Computed values

## IrV6Si (#200)
r²SCAN results
computed Eg: 0.00 eV

## Y8InAl7O24 (P-1)
r2SCAN0 results
magnetic moment: 0.00 μ_B/atom

## In3AlP4 (P-43m), interstitial Zn
r2SCAN, against HSE06's band edges results
EC − ED: 0.15 eV
deepest defect energy level (above the VBM or below the CBM, whichever is closer): 0.56 eV

## SnSrLi2Te4 (#121)
r2SCANh results
average volume per atom: 32.2 Å3/atom

## Au2BaAs4 (#70)
HSE06 results
computed minimum direct band gap: 0.90 eV
computed band gap in the presence of spin-orbit coupling: 0.62 eV

## MgCl6 (#2), (011)-oriented surface
r2SCAN+rVV10 results
surface energy: 0.17 J m⁻²

## NiTaK2Se4 (#15), neutral Ta-site vacancy
r2SCAN+rVV10 results
vacancy-induced Δμ_tot: -1 μB

## Ta3AsTe3 (#176), (21-30)-oriented surface
r²SCAN results
WF: 4.54 eV

## ZnIrTa (#63), (130)-oriented surface
RPA, on RPBE's structures results
CO adsorption energy (RPA): -1.40 eV

## MgBi4O9 (#13)
r²SCAN results
bulk elastic modulus: 91 GPa

## CdCu2GeTeS3 (#8), Co substitutional on Ge
r2SCAN, against HSE06's band edges results
EC − ED: 0.78 eV
EA − EV: 0.43 eV
deepest defect energy level (above the VBM or below the CBM, whichever is closer): 0.43 eV

## ThLi2Te3 (#12)
r2SCAN+rVV10 results
average volume per atom: 29.4 Å3/atom